{"formula": "Ca2YMoO6", "sg": "P2_1/c", "xc": "r2SCAN+U", "μ_Mo [Bohr magnetons]": 0.54}
{"formula": "MgAg9In2", "sg": "P4/mmm", "xc": "r2SCAN meta-GGA", "shear modulus [GPa]": 24.7, "Young's modulus of elasticity [GPa]": 68.0, "Poisson's ratio ν": 0.38, "theoretical density [g cm⁻³]": 9.39, "inverse volume compressibility [GPa]": 91.2, "A_U": 3.4}
{"formula": "HfCu2Zn5", "sg": "Immm", "xc": "r2SCAN meta-GGA", "ΔH_f [eV atom⁻¹]": -0.13}
{"formula": "HfTiN2", "sg": "P6_3/mmc", "xc": "r2SCAN meta-GGA", "V/N [Å³/atom]": 10.7}
{"formula": "BaAgAs2", "sg": "Cmcm", "xc": "r2SCAN+rVV10", "remark": "metallic, and in good metals electrons carry most of the heat", "ratio of bulk modulus to shear modulus": 2.45, "longitudinal sound velocity [km s⁻¹]": 3.79, "v_t [km s⁻¹]": 1.95, "average sound velocity [km s⁻¹]": 2.18, "Debye temp. [K]": 222, "κ_ph,min [W/(m K)]": 0.50}
{"formula": "BaCoP2O7", "sg": "P2_1/c", "xc": "r2SCAN+U shifted to the HSE06 gap", "refractive index in the long-wavelength limit": 1.66, "ε_inf": 2.77, "n(589 nm)": 1.68, "zero-frequency electronic birefringence Δn(0)": 0.014, "Δn(589 nm)": 0.014, "Abbe number (ν_d)": 66}
{"formula": "H2SO5", "sg": "Pbca", "xc": "r2SCAN+rVV10", "m_e*[100] [m_0]": 0.80, "electron effective mass along [010] [m_0]": 21, "electron m* (∥ c) [m_0]": 24}
{"formula": "Ir2Cu3", "sg": "R-3m", "xc": "r2SCAN meta-GGA", "unscreened plasma frequency [eV]": 6.34, "r.m.s. Fermi speed [×10⁵ m/s]": 5.87, "ρλ [×10⁻¹⁶ Ω m²]": 7.82, "smallest principal plasma frequency [eV]": 5.69, "ω_p,max [eV]": 6.64, "ρλ along the most favorable axis [×10⁻¹⁶ Ω m²]": 6.93}
{"formula": "Sc4Ni2PtZn", "sg": "R-3m", "xc": "r2SCAN meta-GGA", "ΔH_f [eV atom⁻¹]": -0.67}
{"formula": "V2Rh3Cu", "sg": "P2/m", "xc": "r2SCAN meta-GGA", "largest magnetic moment from the spin density integrated over an atomic sphere [Bohr magnetons]": 0.89}
{"formula": "Sr3ScSn2O9", "sg": "P-3m1", "xc": "HSE06 hybrid DFT", "calculated E_g (one spin channel) [eV]": 5.13}
{"formula": "YMgPdPt", "sg": "F-43m", "xc": "r2SCAN meta-GGA", "shortest Mg–Pd bond length [Å]": 2.90, "shortest Y–Pd bond length [Å]": 2.90, "shortest Y–Pt bond length [Å]": 2.90}
{"formula": "Ag3PdF8", "sg": "C222", "xc": "r2SCAN meta-GGA", "worst-axis ρ_0λ [×10⁻¹⁶ Ω m²]": 257, "current spin polarization [%]": -77}
{"formula": "Mg12In5Bi2", "sg": "C2/m", "xc": "r2SCAN meta-GGA", "mean Bader charge on magnesium atoms [e]": 1.20, "mean Bader charge on indium atoms [e]": -2.06, "mean Bader charge on bismuth atoms [e]": -2.05}
{"formula": "NbS4I", "sg": "C2/c", "xc": "r2SCAN+rVV10", "CIELAB lightness L*": 54, "a* (CIELAB colour)": 8, "b*": -3, "chroma C*": 8}
{"formula": "BaB2S6", "sg": "Cmce", "xc": "r2SCAN meta-GGA", "mean Ba Bader volume [Å3]": 27.3, "mean B Bader volume [Å3]": 3.5, "mean S Bader volume [Å3]": 26.5}